## monoclinic Nb-Co-Ir compound Nb10CoIr (space group No. 12)
r2SCAN results
E_form: -0.12 eV per atom

## tetragonal Ru-Rh-Ga compound RuRhGa2 (space group No. 123)
BEEF-vdW results
E_form: -0.52 eV per atom

## trigonal ordered Ga0.5Al0.5As0.25P0.75 (space group No. 156)
HSE06 results
remark: doubtful: it includes the strain energy of another functional's geometry
E_form: -0.59 eV per atom

## RbScIn2Cl6 (space group R3)
SevenNet-l3i5 (machine-learned potential) results
E_form: -1.62 eV per atom

## cubic Ga4PN3 (space group No. 221)
MACE-MPA-0 (machine-learned potential) results
E_form: 0.19 eV per atom

## rhombohedral InB4NSb4 (space group No. 160)
PBEsol+D3(BJ) results
E_form: 0.25 eV per atom

## tetragonal Mg2Y2Au2AgZn (space group No. 115)
PBEsol results
E_form: -0.57 eV per atom

## CaScCu2Si2 (space group P-3m1)
HSE06 results
E_form: -0.55 eV per atom

## rhombohedral CuBiS2 (copper bismuth sulfide) (space group No. 166)
PET-OMAD-S (machine-learned potential) results
E_form: -0.21 eV per atom
observed: CuBiS2 (Pnma): formation enthalpy = -138.2 kJ/mol (298 K, EMF)

## monoclinic BeCdHgS3 (beryllium cadmium mercury sulfide) (space group No. 8)
r2SCAN results
E_form: -0.71 eV per atom

## tetragonal MgSeO4 (space group No. 82)
MS0 results
E_form: -1.53 eV per atom
observed: MgSeO4 (phase not stated): formation enthalpy = -971.32 kJ/mol, or -1.6778 eV/atom (powder, 298.15 K, solution calorimetry)

## hexagonal ordered ScTe0.5S0.5 (space group No. 194)
WC results
E_form: -1.69 eV per atom

## orthorhombic Nb-Mo-In compound NbMo2In9 (space group No. 69)
WC results
remark: doubtful: it includes the strain energy of another functional's geometry
E_form: 0.21 eV per atom

## rhombohedral ZnGePAs (space group No. 160)
HSE06 results
E_form: -0.21 eV per atom

## RhIn2 (space group P4/mmm)
SevenNet-0 (machine-learned potential) results
E_form: -0.35 eV per atom

## PtAu3 (space group P4/mmm)
PBEsol results
E_form: 0.03 eV per atom